First-principles data

Task: estimate the GGA-PBEsol result for gallium atoms randomly occupying aluminum lattice sites in RuAl (Pm3̄m) (12% of Al sites, equivalent to 6.1 per 100 total lattice sites).
Answer: shortest Ga–Ga distance 2.99 Å, d_min(Ga–Al) 2.97 Å, d_min(Ga–Ru) 2.55 Å, shortest Al–Al distance 2.94 Å, d_min(Al–Ru) 2.56 Å and shortest Ru–Ru distance 2.93 Å

Task: estimate the PBE0-D3(BJ)/SMD//B3LYP-D4 with no outer waters result for the aqueous conversion of [Ca(C6H4O2)(OH)(H2O)5]⁻ (distorted dodecahedral, singlet, ligand bound by 2 phenolic O) to [Ca(C6H4O2)(OH)(H2O)4]⁻ (capped trigonal prismatic, singlet, ligand bound by 2 phenolic O) (balanced by liquid water; ligand, in any protonation state: catecholate) (remark: not checked against measurements).
Answer: Gibbs energy change under standard-state conditions at 25 °C 0.3 kJ/mol